Calculated properties

Task: estimate the r2SCAN+rVV10 result for In2HgO4 (Fd-3m).
Answer: mean atomic volume 14 Å³ per atom